Crystal	Case	Method	Remark	Result
CaTiO3-based perovskite alloy with 4 La on the Ca sublattice and 4 Sc on the Ti sublattice per 8 formula units	single stress-free SQS, space group P1, pseudocubic axes a ≤ b ≤ c, single-domain response at 0 K and constant strain	r2SCAN+rVV10 with PBEsol's Born charges and ε∞	this method missed its lab check; the perovskite cell's tilts and polarity may come from its cation order; functionals disagree over twofold along one direction; the cell is polar, so this may be a frozen ferroelectric's response; r2SCAN+rVV10 overestimates undoped CaTiO3's permittivity	smallest principal component of the static permittivity tensor 43.7; intermediate principal component of the diagonalized static dielectric tensor 66.9; static dielectric constant κ along the highest-permittivity principal axis 158
a single Fe adatom on Os(0001)	-	r2SCAN+rVV10	this method missed its lab check on barriers	hopping barrier along the easiest diffusion direction 0.290 eV
a-HfO2/a-In2O3 stack	Hf atom (bonded to 5 O at 2.00 to 2.13 Å and 1 F at 2.35 Å; bonded to the added F; 3.3 Å into the amorphous HfO2 from the interface) at an O vacancy with added F (charge +1; 2.3 Å into the amorphous HfO2 from the interface) in a stack	PBEsol ΔSCF on HSE06 geometries	atoms' shifts narrowly missed their lab check; one small model of the interface; the frozen core made Hf's shifts 21% too large in test molecules	Hf 4f BE shift (reference: mean peak position inside the amorphous HfO2, defect absent) -0.03 eV; Hf 4f binding energy shift due to initial-state effects, relative to the line averaged over the interior of the amorphous HfO2 before the defect is introduced -0.02 eV; screening contribution to the Hf 4f binding-energy shift with respect to the average inside the a-HfO2 without the defect -0.01 eV
gaseous Mo(NtBu)2Cl2	name: bis(tert-butylimido)dichloromolybdenum	binary-encounter-Bethe (BEB) theory on G0W0 levels//ωB97X-D3(BJ)	not checked against measurements	electron-impact TICS at 70 eV 39.0 Å²; electron-impact TICS at 100 eV 37.9 Å²; electron-impact TICS at 200 eV 29.8 Å²; electron-impact TICS at 500 eV 17.4 Å²; electron-impact TICS at 1000 eV 10.5 Å²